Within r2SCAN+rVV10, K4SnSe4 (Pnma) is found to have a Sn–Se nearest-neighbor distance of 2.51 Å and a K–Se nearest-neighbor distance of 3.22 Å.
Ga3RuGd (Pm-3m) was studied in r²SCAN, where its Ru–Ga nearest-neighbor distance equals 2.66 Å and its Gd–Ga nearest-neighbor distance equals 2.97 Å.
Within r2SCAN+rVV10, LiNaK2Se2 (Ibam) is found to have a Li–Se nearest-neighbor distance of 2.69 Å, a Na–Se nearest-neighbor distance of 2.85 Å and a K–Se nearest-neighbor distance of 3.30 Å.
Within r2SCAN+rVV10, K2AcBiS4 (P2/m) is found to have a Bi–S nearest-neighbor distance of 2.86 Å, an Ac–S nearest-neighbor distance of 2.97 Å and a K–S nearest-neighbor distance of 3.17 Å.